Simulation summary

At the PBEsol on HSE06 geometries level, the tin-nitrogen pair (Sn_Si–N_i) in Si-I (spin-1/2 center with charge 0, near-Cs symmetry) (remark: sensitive to the k-mesh) shows a sum of N atomic spin populations of 0.01 electrons, a sum of Si atomic spin populations of 0.96 electrons and a sum of Sn atomic spin populations of 0.03 electrons.